First-principles data

compound, symmetry, system, theory, theoretical band gap [eV], experimental value
zinc(II) oxide (ZnO), F-43m, [110] axis strained uniaxially by -2.4%, DD-RSH-CAM, 3.73, "unstrained ZnO (zinc blende, F-43m): band gap = 3.27 eV"
Cu2HgSiSe4, I-42m, "-4.5% biaxial strain in the (001) plane, other dimensions held", HSE, 1.41, -
K2Mg2Si2O7, P-31m, -, GW (G0W0@r2SCAN), 8.27, -
SeO2, P212121, -, DD-PBE0, 5.61, -